Calculated properties

DFT-r2SCAN run on CuO₆S₂Sr (C2/c) finished: theoretical smallest direct band-gap energy E_g,dir = 1.36 eV
r2SCANh run on CrO₄Os (P2₁/c) finished: theoretical smallest direct band-gap energy E_g,dir = 1.45 eV, density = 8.19 g/cc
DFT-HSE06 run on Ca3LaHfTa3O14 (R-3m) finished: theoretical smallest direct band-gap energy E_g,dir = 4.29 eV
r2SCAN+rVV10 run on LaBiSbO6 (P21/c) finished: theoretical smallest direct band-gap energy E_g,dir = 1.40 eV
DFT-HSE06 run on GeN₂Yb (I-42d) finished: theoretical smallest direct band-gap energy E_g,dir = 1.90 eV
DFT-r2SCAN run on S₄TiV₃ (P-3m1) finished: theoretical smallest direct band-gap energy E_g,dir = 0.25 eV
r2SCAN+rVV10 run on GeSb₂Se₆ (P2₁/c), spin polarisation off finished: theoretical smallest direct band-gap energy E_g,dir = 1.35 eV
r2SCAN+U run on CuO₆SbSr₂ (Fm-3m) finished: theoretical smallest direct band-gap energy E_g,dir = 0.28 eV
r2SCAN+rVV10 run on MgO₃Se (P2₁/m) finished: theoretical smallest direct band-gap energy E_g,dir = 5.01 eV
DFT-HSE06 run on INa (P6₃/mmc) finished: theoretical smallest direct band-gap energy E_g,dir = 4.61 eV [measured: INa (rock salt, Fm-3m): band gap = 5.9 eV (mostly low-temperature values)]
DFT-r2SCAN run on Sc3Zr3Si2P4S24Cl (P1) finished: theoretical smallest direct band-gap energy E_g,dir = 1.92 eV
DFT-HSE06 run on Cu₂S₂SeSi (Imm2) finished: theoretical smallest direct band-gap energy E_g,dir = 1.34 eV